Calculated properties

r2SCAN+U gives Zn2VO4 (Imma) an incompressibility of 182 GPa.